DFT results

crystal  space group  system  method  remark  surface energy [J/m²]
RuNi3  Pmmn  (100) surface, 8.2 Å film  PBEsol  -  2.33
CdI2-type rhodium ditelluride  -  (101̄0) surface, 6.8 Å film  PBEsol  -  0.72
half-Heusler titanium nickel stannide  -  (110) surface, 10.4 Å film  LDA  doubtful: it includes the strain energy of another functional's geometry  2.23
SrNi₂Ge₂  I4/mmm  (100) surface, 6.2 Å film  vdW-DF-C09  doubtful: it includes the strain energy of another functional's geometry  1.45
Cu₂InAlO₄  R3̄m  (112̄0) surface, 7.7 Å film  r2SCAN  doubtful: it includes the strain energy of another functional's geometry  0.91
Al₂Cu  Immm  (110) surface, 6.8 Å film  PBE  -  0.71
rock-salt TiN  Fm-3m  (001) surface, 6.4 Å film  PBEsol  doubtful: it includes the strain energy of another functional's geometry  1.54
zinc silicon nitride  P3m1  (112̄0) surface, 7.7 Å film  PBEsol+U  doubtful: it includes the strain energy of another functional's geometry  1.39
HfMoN2  P-6m2  (11-20) surface, 5.5 Å film  PBE  -  0.96
SnGeN₂  Ima2  (010) surface, 11.7 Å film  SCAN  doubtful: it includes the strain energy of another functional's geometry  1.17
γ-lithium aluminium oxide  -  (001) surface, 7.9 Å film  PBE  -  1.55
PtNiGeSi  P4mm  (110) surface, 9.5 Å film  revPBE  doubtful: it includes the strain energy of another functional's geometry  0.63